Task: estimate the the study of a defect (r²SCAN+rVV10, along one configuration coordinate) result for P$_\text{S}$ in AgGaSTe in Cc.
Answer: room-temperature width of the acceptor's emission band 0.18 eV